At the PBEsol level, CuCo in Pm-3m, #221 (remark: without LO-TO splitting) shows a highest phonon wavenumber at q = 0 (without LO–TO splitting) of 281 1/cm.
At the PBEsol level, ScAuTe₂ in I-42d, #122 shows an E_f of -0.53 eV/atom.
At the PBEsol level, VAs₂ in P6₄22, #181 shows a DOS within ~0.2 eV of E_F of 0.715 states/eV per atom.
At the rVV10 level, BiSbSTe₂ in Cm, #8 shows an E_f of -0.24 eV/atom.
According to WC, PdPtNi₂V₂ in Pmm2, #25 (-1% biaxial strain in the (100) plane) has a DOS within ~0.2 eV of E_F of 0.838 states/eV per atom, an energy difference ΔE with respect to the unstrained lattice of 3.303 meV/atom and an average in-plane stress (tensile positive) of -4.414 GPa.
According to PBEsol, GaAlN2 in R-3m (at 3 GPa) (remark: doubtful) has a Tr(κ_L)/3 at 300 K of 20.62 W m⁻¹ K⁻¹, a 300 K lattice thermal conductivity (LTC) transverse to the c axis of 20.74 W m⁻¹ K⁻¹, a lattice contribution to the c-axis thermal conductivity at 300 K of 20.38 W m⁻¹ K⁻¹ and a direction-averaged lattice contribution to the thermal conductivity at 300 K with every element isotopically pure of 20.78 W m⁻¹ K⁻¹.
According to DD-RSH-CAM, BAlAs₂ in Pmm2, #25 has a computed E_g (direct) of 0.881 eV.
According to mBEEF, LaCa in P4/nmm, #129 has a DOS within ~0.2 eV of E_F of 1.201 states/eV per atom.
At the HSE12s level, ordered Nb₂Te₀.₅S₀.₅ in Imma, #74 shows a computed band gap E_g of 0.00 eV.
At the PET-OMAD-S (machine-learned potential) level, CuAlTe2 in I-42d shows a mean atomic volume of 27.0 Å³ per atom.
According to r2SCAN, Ti₂LaSi₂N in I4/mmm, #139 has an E_f of -0.69 eV/atom.
At the HSE06+D3 level, CdAt₂ in R-3m, #166 (at 0.5 GPa) shows a ΔV/V of -3.509 %.